DFT results

## Al9Pt2Sr (I41/amd)
r2SCAN results
total DOS at the Fermi energy calculated with SOC: 0.31 per eV per atom